monoclinic ZrO2 (space group P21/c), (001) surface, 5.2 Å film / r²SCAN / average nearest-neighbor distance ⟨dNN⟩ 1.991 angstrom / film thickness t from the outermost nuclear positions 4.482 angstrom / shortest nearest-neighbor distance 1.977 angstrom